Compound	System	Theory	Remark	Transition level above valence band of amorphous InGaZnO4 (+2/+1) [eV]	Transition level above valence band of amorphous InGaZnO4 (+1/0) [eV]
an O vacancy with added S near the interface of amorphous SiO2 on amorphous InGaZnO4 (model 2)	0.5 Å into the amorphous InGaZnO4 from interface 1	DFT-HSE06	one site in one model; a metastable level; the glass itself may hold the carrier; includes a wider rearrangement of the stack; this method missed its lab check	2.00	0.73